Simulation summary

Compound  Space group  Case  Theory  Remark  Result
Mo₃Si (trimolybdenum silicide)  Pm3̄n  Ge_Si  optB86b-vdW on r²SCAN geometries  not checked against measurements  solution energy of Ge relative to bulk Ge and bulk Si 0.61 eV
tetragonal (P42/nmc) phase of HfO₂ doped with Lu on 6.25% of cation sites, with 1.56% of the O sites vacant for charge compensation  -  clamped to the polar phase's (001) plane at -2% biaxial strain, in its own lowest orientation, one quasi-random Hf30Lu2O63 cell  r2SCAN meta-GGA  the same calculation in r2SCAN+rVV10 missed its lab check  relative energy with respect to the ferroelectric Pca2_1 film 45.0 meV per formula unit
α-quartz SiO2  P3221  F on O's site next to Zr on Si's site, charge 0, spin 1/2, about C1 symmetry, nucleus: O with 2 Si at 1.62 Å, 3.32 Å from the atom with the most spin  PBEsol on HSE06 geometries  this charge is never the stable one  ¹⁷O A_iso -11.9 MHz; electron–nuclear dipolar coupling constant T for ¹⁷O (A∥ = A_iso + 2T) -0.91 MHz; C_Q(¹⁷O) -5.03 MHz; Voronoi atomic spin population ρ 0.026 electrons
Mo  Im-3m  O-P pair (interstitial O and P on Mo's site), 108-site supercell  PBEsol on rescaled r²SCAN geometries  not checked against measurements; the interaction reaches far, so further shells and periodic images may matter; only an order of magnitude, with no vibrational entropy  log₁₀ K_eq for the pairing reaction X + Y ⇌ XY at 100 °C (dilute limit, concentrations normalized per host atom) 10.7; log₁₀ K_eq for the pairing reaction X + Y ⇌ XY at 400 °C (dilute limit, concentrations normalized per host atom) 6.1
one Ir atom on free-standing graphene with a six-atom hole (one ring) whose 6 rim atoms are replaced by O  -  -  rev-vdW-DF2 on r²SCAN+rVV10 geometries  not checked against measurements; assumes that the spin changes freely; a lower state that displaces an atom of the sheet isn't counted  trans-sheet penetration energy barrier measured from the deepest adsorption or binding site 1.70 eV
reaction Mo((CH3)3CN)2(N(CH3)2)2* + H* → Mo((CH3)3CN)2(N(CH3)2)* + HN(CH3)2* on Si-terminated Mo5Si3(110)  -  -  RPBE//rev-vdW-DF2  the saddle is only one stage's, and another may be higher; DFT didn't follow the whole path  E_act vs. separately adsorbed reactants 1.47 eV
unsaturated three-coordinated C with three C back-bonds close to the interface of SiO₂ on diamond(111)  -  0.9 Å into the diamond from interface 1  HSE06 hybrid DFT  one site in one model; this method failed its lab check on Si and SiC  transition level above valence band of diamond (0/-1) 3.19 eV
cubic scandium(III) oxide  Ia3̄  Al_Sc, on the Sc site with 6 O neighbours at a mean 2.12 Å, net spin 1 μB at charge +1 and 0 μB at charge 0, in a metastable form at charge 0  r2SCAN meta-GGA  from an extrapolated curve; such barriers missed their lab check, and real ones can be far lower  classical h⁺ capture barrier (CCD curve crossing, q_initial = 0) 0.16 eV; hole capture barrier from Marcus theory (initial charge state 0) 0.18 eV